Computed values

| crystal | system | theory | remark | BE(O 1s) − BE(O 1s, O bonded to O in O<sub>3</sub> gas) [eV] |
|---|---|---|---|---|
| α-cristobalite SiO<sub>2</sub> (101) with silanol number α<sub>OH</sub> = 4.9 nm⁻² (single silanols) | O atom (in C4H12NO3Si; bonded to H and O; donating an H bond to O) of the adsorbed product of the step O-SiMe2(NMe2)* + O3 → O-SiMe(NMe2)(CH2-OOOH)* (earlier: SiMe2(NMe2)2 binds at O-H and loses NMe2 as HNMe2), coverage 0.61 per nm² | HSE06 ΔSCF on r²SCAN+rVV10 geometries | not checked against measurements; the product may have lower forms; less sure, as electrons probably drifted into a level that the hole pulls down | -2.10 |